Computed values

ZnO (P42/mnm), +2% uniaxial strain along [001] by PBE (remark: doubtful) => average ε$_{∞}$ 5.249, directionally averaged long-wavelength refractive index 2.291 [experiment: unstrained ZnO (P63mc): electronic permittivity 3.7 (optical frequencies), refractive index 2.02]
ordered ZnS$_{0.5}$Te$_{0.5}$ (P-4m2, no. 115) by PBE (remark: doubtful) => average ε$_{∞}$ 7.715
zinc-blende GeC (F-43m) by PBE => average ε$_{∞}$ 8.120, directionally averaged long-wavelength refractive index 2.850, double refraction (n$_{e}$ − n$_{o}$) 0.000
ScGaAlN$_{3}$ (I4mm, no. 107) by PBEsol (remark: doubtful) => average ε$_{∞}$ 9.900, directionally averaged long-wavelength refractive index 3.146
BaAg$_{2}$S$_{2}$ (P-3m1, no. 164) by PBEsol (remark: doubtful) => average ε$_{∞}$ 7.946, directionally averaged long-wavelength refractive index 2.819
HgGa$_{2}$S$_{4}$ (I-4, no. 82), lattice fixed to that of HgGa$_{2}$Se$_{4}$ by PBE (remark: doubtful) => average ε$_{∞}$ 6.712, directionally averaged long-wavelength refractive index 2.591
Ag$_{2}$SO$_{4}$ (Fddd, no. 70), lattice fixed to that of Na$_{2}$SO$_{4}$ by PBEsol (remark: doubtful) => average ε$_{∞}$ 3.827, directionally averaged long-wavelength refractive index 1.956 [experiment: unstrained Ag2SO4 (Fddd): refractive index 1.758]
Sb$_{2}$S$_{3}$ (C2/m, no. 12), -3% (001) biaxial strain by r2SCAN+D3(BJ) (remark: doubtful) => average ε$_{∞}$ 9.317, directionally averaged long-wavelength refractive index 3.052 [experiment: unstrained Sb2S3 (Pnma): electronic permittivity 7.2 (in the basal plane, 320 K, infrared reflectance); unstrained Sb2S3 (amorphous): refractive index 2.943 (at 800 nm, ellipsometry)]
HfO2 (P42/nmc) by LDA => average ε$_{∞}$ 5.073 [experiment: HfO2 (phase not stated): electronic permittivity 4 (refractive index squared)]
ScInN2 (Pmmn) by PBEsol => average ε$_{∞}$ 9.560, directionally averaged long-wavelength refractive index 3.092
HfSiC$_{2}$ (P6$_{3}$mc, no. 186), +1% (10-10) biaxial strain by PBEsol (remark: doubtful) => average ε$_{∞}$ 13.01, directionally averaged long-wavelength refractive index 3.607
zinc-blende AlP, lattice fixed to that of GaP by LDA => average ε$_{∞}$ 8.291, directionally averaged long-wavelength refractive index 2.879, double refraction (n$_{e}$ − n$_{o}$) 0.000 [experiment: unstrained AlP (cubic, F-43m): electronic permittivity 7.4; unstrained AlP (zincblende, F-43m): refractive index 3.027 (300 K)]